Computed values

Formula	Space group	Theory	Remark	Formation energy from the elements [eV per atom]
Hf2ZrSnSeS7	P1	r²SCAN+rVV10	-	-1.47
Sc3Sb2S	P-3m1	optB88-vdW	doubtful: it includes the strain energy of another functional's geometry	-1.33
Au4In3Sb3	No. 156	DFT-r2SCAN	-	-0.12
Sr2AgZn	No. 123	OFR2	doubtful: it includes the strain energy of another functional's geometry	-0.17